r2SCAN+rVV10 run on hydroxylated wurtzite ZnO(0001), with 5.6 bridging OH per nm², surface Zn atom (bonded to 4 O; 1.3 Å below the adsorbate-free surface's top heavy atom) beside intact adsorbed trisilylamine, coverage 0.92 per nm² (remark: the slab has an unscreened polarization field; at best metastable, as a reacted form is lower; a bond of the surface opens) finished: distance from Zn to its nearest bonded O neighbour = 1.95 Å, max. Zn-O bond distance = 2.01 Å